Within HSE06-D3(BJ)//r2SCAN+rVV10, tricarbonyl(trimethylenemethane)ruthenium adsorbed on a full inhibitor layer of (dimethylamino)trimethylsilane (bound by SiMe3(NMe2) + H* → SiC3H9* + C2H7N; 3.1 per nm²), less one molecule per cell, on monoclinic HfO2(-111) hydroxylated to 2.3 OH/nm² at terminal sites and 2.3 OH/nm² at bridging sites (slab cell with a surface area of 1.31 nm²) (remark: not checked against measurements; the reference layer relaxed to a lower form) is found to have an energy of molecular adsorption, with negative values meaning bound of -0.61 eV.
Within transition-state theory on optB88-vdW//r2SCAN+rVV10, AlCl3 adsorbed on a full inhibitor layer of aniline (bound by aniline → C6H6N* + ½ H2; 5.4 per nm²), less one molecule per cell, on clean copper (111) surface (1.48 nm² surface unit cell, gas-phase pressure of 10 Pa) (remark: not checked against measurements; it binds more strongly between the inhibitors; rates may be too high at low temperature; with estimated vibrations) is found to have a log10 of the equilibrium fractional coverage by the intact molecule at 250 °C, ignoring reactions of -2.8.
Within transition-state theory on r2SCAN+rVV10, H2 adsorbed on Si(100)-(2×1), with one H on each dimer atom, carrying the product of Si-H* + MoCp2H2 → Si-MoH2(C5H5)* + CpH (1.18 nm² cell, gas at 10 Pa) (remark: not checked against measurements; the precursor's own reaction is doubtful) is found to have a log10 of the equilibrium fractional coverage by the intact molecule at 250 °C, ignoring reactions of -6.6.
Within transition-state theory on HSE06-D3(BJ)//r2SCAN+rVV10, the reaction C10H23Si* + H2O → C10H24OSi + H* at a full inhibitor layer of (dimethylamino)dimethyl(octyl)silane (bound by SiMe2(nOct)(NMe2) + H* → SiC10H23* + C2H7N; 2.8 per nm²) on amorphous SiO2 surface with an OH density of 4.1 nm⁻² (1.45 nm² surface unit cell, gas-phase pressure of 10 Pa) (remark: r2SCAN+rVV10 missed its lab check on layers' densities and losses; one patch of a glass that a learned potential made; the reference surface relaxed to a lower form; the slab has a lower form) is found to have a common logarithm of the net per-site reaction rate in s⁻¹ at 150 °C, competition from other reactions ignored of -10.9, a common logarithm of the net per-site reaction rate in s⁻¹ at 250 °C, competition from other reactions ignored of -8.9, a common logarithm of the net per-site reaction rate in s⁻¹ at 350 °C, competition from other reactions ignored of -7.6 and a common logarithm of the net per-site reaction rate in s⁻¹ at 450 °C, competition from other reactions ignored of -6.6.
Within r2SCAN+rVV10, the reaction Ru(dmbd)(CO)3 → RuC9H10O3* (in which the surface's Si-N bond parts; Ru(dmbd)(CO)3 = tricarbonyl(2,3-dimethylbutadiene)ruthenium) on amorphous Si3N4 slab terminated by F (4.3 per nm²) and NH (4.3 per nm²) (slab cell with a surface area of 1.16 nm²) (remark: this method missed its lab check on barriers; its edge-sharing tetrahedra may be unusually reactive; one patch of a glass that a learned potential made; the slab has a lower form) is found to have an activation barrier relative to the adsorbed state of 2.05 eV and a ΔETS (vs. separated reactants) of 1.25 eV.
The reaction Ru(chd)(CO)2* + H2 → Ru(chd)(CO)(H2)* + CO on amorphous Al2O3 at an OH density of 7.2 per nm² with adsorbed Ru(chd)(CO)2*, formed by loss of CO from Ru(chd)(CO)3 (1.11 nm² surface unit cell, gas-phase pressure of 10 Pa) was studied in transition-state theory on optB88-vdW//r2SCAN+rVV10 (remark: not checked against measurements; one patch of a glass that a learned potential made; the ligand could probably leave far faster unaided; the slab has a lower form), where its common logarithm of the net per-site reaction rate in s⁻¹ at 150 °C, competition from other reactions ignored equals -15.5, its common logarithm of the net per-site reaction rate in s⁻¹ at 250 °C, competition from other reactions ignored equals -11.5, its common logarithm of the net per-site reaction rate in s⁻¹ at 350 °C, competition from other reactions ignored equals -8.8 and its common logarithm of the net per-site reaction rate in s⁻¹ at 450 °C, competition from other reactions ignored equals -6.9.
The reaction Ru(acac)3 → C15H20O6Ru* + H* (by C-H scission; Ru(acac)3 = tris(acetylacetonato)ruthenium) on clean ruthenium (0001) surface (1.57 nm² surface unit cell, gas-phase pressure of 10 Pa) was studied in transition-state theory on r2SCAN+rVV10 (remark: this method missed its lab check on sticking probabilities; crowded by its periodic images; the adsorbed molecule has a nearly broken bond), where its Arrhenius activation energy at 250 °C, relative to the adsorbed state equals 1.15 eV, its log10 of the pre-exponential factor for the reaction from the adsorbed state in s⁻¹ at 250 °C equals 12.4 and its lg(k/s⁻¹) for the reaction starting from the adsorbed state, 250 °C equals 1.3.
The reaction [C6H6N]* + Si(OH)(OtBu)3 → OH* + [C6H6N]Si(OtBu)3* (Si(OH)(OtBu)3 = tris(tert-butoxy)(hydroxy)silane) at a full inhibitor layer of aniline (bound by aniline → C6H6N* + ½ H2; 2.6 per nm²) on bare Mo(110) (1.54 nm² cell) was studied in rev-vdW-DF2//r2SCAN+rVV10 (remark: not checked against measurements), where its ΔETS (vs. separated reactants) equals 1.71 eV, its activation barrier relative to the adsorbed state equals 2.56 eV and its ΔEr for forming the adsorbed products from the non-interacting reactants equals 0.27 eV.